DFT results

formula; system; functional; remark; result
pair of neutral V and Hg atoms in vacuum; ΔE = E_pair − ΣE_atom, lowest electronic state identified; scalar-relativistic LDA; not checked against measurements; "two-body interaction energy at 0.3 Å separation 10214.2 eV; two-body interaction energy at 0.35 Å separation 6815.7 eV; two-body interaction energy at 0.4 Å separation 4653.1 eV; two-body interaction energy at 0.45 Å separation 3274.6 eV; two-body interaction energy at 0.5 Å separation 2372.9 eV; two-body interaction energy at 0.6 Å separation 1312.8 eV"
pair of neutral N and Y atoms in vacuum; ΔE = E_pair − ΣE_atom, lowest electronic state identified; scalar-relativistic PBE0; not checked against measurements; "two-body interaction energy at 1 Å separation 37.45 eV; two-body interaction energy at 1.1 Å separation 19.91 eV; two-body interaction energy at 1.2 Å separation 9.546 eV; two-body interaction energy at 1.3 Å separation 3.366 eV; two-body interaction energy at 1.4 Å separation -0.333 eV; two-body interaction energy at 1.5 Å separation -2.487 eV"
pair of neutral Ar and K atoms in vacuum; ΔE = E_pair − ΣE_atom, lowest electronic state identified; scalar-relativistic LDA; not checked against measurements; "two-body interaction energy at 1 Å separation 92.17 eV; two-body interaction energy at 1.1 Å separation 64.16 eV; two-body interaction energy at 1.2 Å separation 46.76 eV; two-body interaction energy at 1.3 Å separation 34.89 eV; two-body interaction energy at 1.4 Å separation 25.46 eV; two-body interaction energy at 1.5 Å separation 18.52 eV"
pair of neutral H and V atoms in vacuum; ΔE = E_pair − ΣE_atom, lowest electronic state identified; scalar-relativistic PBE0; not checked against measurements; "two-body interaction energy at 0.25 Å separation 380.2 eV; two-body interaction energy at 0.3 Å separation 258.4 eV; two-body interaction energy at 0.35 Å separation 179.3 eV; two-body interaction energy at 0.4 Å separation 126.6 eV; two-body interaction energy at 0.45 Å separation 90.97 eV; two-body interaction energy at 0.5 Å separation 66.52 eV"
pair of neutral He and Sb atoms in vacuum; ΔE = E_pair − ΣE_atom, lowest electronic state identified; scalar-relativistic LDA; not checked against measurements; "two-body interaction energy at 2.4 Å separation 0.308 eV; two-body interaction energy at 2.6 Å separation 0.147 eV; two-body interaction energy at 2.8 Å separation 0.062 eV; two-body interaction energy at 3 Å separation 0.019 eV; two-body interaction energy at 3.25 Å separation -0.003 eV"
pair of neutral Ne and Ni atoms in vacuum; ΔE = E_pair − ΣE_atom, lowest electronic state identified; scalar-relativistic MP2; not checked against measurements; "two-body interaction energy at 0.15 Å separation 9542.8 eV; two-body interaction energy at 0.2 Å separation 5417.2 eV; two-body interaction energy at 0.25 Å separation 3403.0 eV; two-body interaction energy at 0.3 Å separation 2301.7 eV; two-body interaction energy at 0.35 Å separation 1554.3 eV; two-body interaction energy at 0.4 Å separation 1063.3 eV"
an isolated pair of neutral S and Bi atoms; lowest electronic state found, relative to the separate atoms; scalar-relativistic Hartree-Fock; not checked against measurements; "two-body interaction energy at 0.7 Å separation 668.6 eV; two-body interaction energy at 0.8 Å separation 409.6 eV; two-body interaction energy at 0.9 Å separation 258.7 eV"
pair of neutral C and Ru atoms in vacuum; ΔE = E_pair − ΣE_atom, lowest electronic state identified; scalar-relativistic ωB97M-V; not checked against measurements; "two-body interaction energy at 0.45 Å separation 737.2 eV; two-body interaction energy at 0.5 Å separation 545.9 eV; two-body interaction energy at 0.6 Å separation 310.5 eV; two-body interaction energy at 0.7 Å separation 176.2 eV; two-body interaction energy at 0.8 Å separation 96.19 eV; two-body interaction energy at 0.9 Å separation 50.44 eV"
an isolated pair of neutral Te and Ta atoms; lowest electronic state found, relative to the separate atoms; scalar-relativistic Hartree-Fock; not checked against measurements; "two-body interaction energy at 0.4 Å separation 8285.5 eV; two-body interaction energy at 0.45 Å separation 5714.6 eV; two-body interaction energy at 0.5 Å separation 4070.7 eV; two-body interaction energy at 0.6 Å separation 2221.3 eV; two-body interaction energy at 0.7 Å separation 1273.7 eV; two-body interaction energy at 0.8 Å separation 754.1 eV"
pair of neutral Ge and Re atoms in vacuum; ΔE = E_pair − ΣE_atom, lowest electronic state identified; scalar-relativistic PBE0; "not checked against measurements; lacks spin-orbit coupling, which matters here"; "two-body interaction energy at 1 Å separation 179.6 eV; two-body interaction energy at 1.1 Å separation 113.3 eV; two-body interaction energy at 1.2 Å separation 72.43 eV; two-body interaction energy at 1.3 Å separation 46.49 eV; two-body interaction energy at 1.4 Å separation 29.16 eV; two-body interaction energy at 1.5 Å separation 17.56 eV"
pair of neutral B and Cs atoms in vacuum; ΔE = E_pair − ΣE_atom, lowest electronic state identified; scalar-relativistic Hartree-Fock; not checked against measurements; "two-body interaction energy at 0.6 Å separation 370.9 eV; two-body interaction energy at 0.7 Å separation 231.4 eV; two-body interaction energy at 0.8 Å separation 152.0 eV; two-body interaction energy at 0.9 Å separation 103.5 eV; two-body interaction energy at 1 Å separation 71.25 eV; two-body interaction energy at 1.1 Å separation 48.66 eV"
pair of neutral Br and Tc atoms in vacuum; ΔE = E_pair − ΣE_atom, lowest electronic state identified; scalar-relativistic ωB97M-V; not checked against measurements; "two-body interaction energy at 0.7 Å separation 716.4 eV; two-body interaction energy at 0.8 Å separation 446.0 eV; two-body interaction energy at 0.9 Å separation 284.0 eV; two-body interaction energy at 1 Å separation 181.3 eV; two-body interaction energy at 1.1 Å separation 115.7 eV; two-body interaction energy at 1.2 Å separation 73.69 eV"
pair of neutral Al and Ag atoms in vacuum; ΔE = E_pair − ΣE_atom, lowest electronic state identified; scalar-relativistic MP2; not checked against measurements; "two-body interaction energy at 1.8 Å separation 0.664 eV; two-body interaction energy at 2 Å separation -1.297 eV; two-body interaction energy at 2.2 Å separation -2.045 eV"
pair of neutral V and Au atoms in vacuum; ΔE = E_pair − ΣE_atom, lowest electronic state identified; scalar-relativistic CCSD(T); not checked against measurements; "two-body interaction energy at 0.8 Å separation 420.7 eV; two-body interaction energy at 0.9 Å separation 252.5 eV; two-body interaction energy at 1 Å separation 155.6 eV; two-body interaction energy at 1.1 Å separation 97.27 eV; two-body interaction energy at 1.2 Å separation 61.33 eV; two-body interaction energy at 1.3 Å separation 38.82 eV"
pair of neutral Ca and Fe atoms in vacuum; ΔE = E_pair − ΣE_atom, lowest electronic state identified; scalar-relativistic ωB97M-V; not checked against measurements; "two-body interaction energy at 0.2 Å separation 9805.2 eV; two-body interaction energy at 0.25 Å separation 6096.6 eV; two-body interaction energy at 0.3 Å separation 3930.2 eV; two-body interaction energy at 0.35 Å separation 2629.5 eV; two-body interaction energy at 0.4 Å separation 1833.3 eV; two-body interaction energy at 0.45 Å separation 1329.7 eV"
an isolated pair of neutral S and Rh atoms; lowest electronic state found, relative to the separate atoms; scalar-relativistic CCSD(T); not checked against measurements; "two-body interaction energy at 0.3 Å separation 5148.5 eV; two-body interaction energy at 0.35 Å separation 3585.4 eV; two-body interaction energy at 0.4 Å separation 2510.3 eV; two-body interaction energy at 0.45 Å separation 1792.2 eV; two-body interaction energy at 0.5 Å separation 1314.7 eV; two-body interaction energy at 0.6 Å separation 753.6 eV"
pair of neutral Sn and Pb atoms in vacuum; ΔE = E_pair − ΣE_atom, lowest electronic state identified; scalar-relativistic r²SCAN; "not checked against measurements; lacks spin-orbit coupling, which matters here"; "two-body interaction energy at 2 Å separation 3.091 eV; two-body interaction energy at 2.2 Å separation -0.105 eV; two-body interaction energy at 2.4 Å separation -1.611 eV"
pair of neutral Cu and Cs atoms in vacuum; ΔE = E_pair − ΣE_atom, lowest electronic state identified; scalar-relativistic CCSD(T); not checked against measurements; two-body interaction energy at 2.4 Å separation -0.893 eV
an isolated pair of neutral He and Mo atoms; lowest electronic state found, relative to the separate atoms; scalar-relativistic LDA; not checked against measurements; "two-body interaction energy at 1.3 Å separation 4.980 eV; two-body interaction energy at 1.4 Å separation 3.365 eV; two-body interaction energy at 1.5 Å separation 2.401 eV; two-body interaction energy at 1.6 Å separation 1.650 eV; two-body interaction energy at 1.8 Å separation 0.784 eV; two-body interaction energy at 2 Å separation 0.405 eV"
pair of neutral H and Rh atoms in vacuum; ΔE = E_pair − ΣE_atom, lowest electronic state identified; scalar-relativistic LDA; not checked against measurements; "two-body interaction energy at 0.05 Å separation 8504.1 eV; two-body interaction energy at 0.07 Å separation 5315.4 eV; two-body interaction energy at 0.1 Å separation 3099.7 eV; two-body interaction energy at 0.125 Å separation 2143.5 eV; two-body interaction energy at 0.15 Å separation 1554.1 eV; two-body interaction energy at 0.2 Å separation 909.8 eV"
pair of neutral Ca and Bi atoms in vacuum; ΔE = E_pair − ΣE_atom, lowest electronic state identified; scalar-relativistic PBE0; "not checked against measurements; lacks spin-orbit coupling, which matters here"; "two-body interaction energy at 1.8 Å separation 10.38 eV; two-body interaction energy at 2 Å separation 4.636 eV; two-body interaction energy at 2.2 Å separation 1.770 eV; two-body interaction energy at 2.4 Å separation 0.194 eV; two-body interaction energy at 2.6 Å separation -0.646 eV"
an isolated pair of neutral Mn and Co atoms; lowest electronic state found, relative to the separate atoms; scalar-relativistic Hartree-Fock; not checked against measurements; "two-body interaction energy at 1.2 Å separation 32.48 eV; two-body interaction energy at 1.3 Å separation 24.05 eV; two-body interaction energy at 1.4 Å separation 17.46 eV; two-body interaction energy at 1.5 Å separation 12.70 eV; two-body interaction energy at 1.6 Å separation 9.485 eV; two-body interaction energy at 1.8 Å separation 5.710 eV"
an isolated pair of neutral C and Al atoms; lowest electronic state found, relative to the separate atoms; scalar-relativistic ωB97M-V; not checked against measurements; "two-body interaction energy at 0.07 Å separation 10152.0 eV; two-body interaction energy at 0.1 Å separation 6035.9 eV; two-body interaction energy at 0.125 Å separation 4239.5 eV; two-body interaction energy at 0.15 Å separation 3129.1 eV; two-body interaction energy at 0.2 Å separation 1899.7 eV; two-body interaction energy at 0.25 Å separation 1259.3 eV"
pair of neutral Se and W atoms in vacuum; ΔE = E_pair − ΣE_atom, lowest electronic state identified; scalar-relativistic PBE0; "not checked against measurements; lacks spin-orbit coupling, which matters here"; "two-body interaction energy at 1 Å separation 195.1 eV; two-body interaction energy at 1.1 Å separation 124.3 eV; two-body interaction energy at 1.2 Å separation 80.31 eV; two-body interaction energy at 1.3 Å separation 51.09 eV; two-body interaction energy at 1.4 Å separation 31.13 eV; two-body interaction energy at 1.5 Å separation 18.06 eV"